A 2D sheet of FeCoSeTe was studied in rSCAN (remark: doubtful), where its enthalpy of formation equals 0.00 eV atom⁻¹. Hf2TiN3 (P-3m1) ((0001) plane strained biaxially by +1.5%) was studied in PBE, where its V/N equals 11.2 Å³/atom.